Calculated properties

Calculations on AgSO4 (P-1) with revTPSS yield a mean density of states in a window of roughly ±0.4 eV centred on EF of 0.317 states/eV per atom.
Calculations on MoPt2-type VNi2 with DFT (r2SCAN) (remark: without LO-TO splitting) yield a maximum zone-center phonon frequency (no LO-TO splitting) of 280 cm^-1.
With vdW-DF3-opt2, we obtain for KLiMgTe2 (P3m1) a bulk elastic modulus of 24 GPa.
Calculations on MoFeCoSi (F-43m) with PBEsol+SOC yield a calculated electronic band gap of 0.0 eV.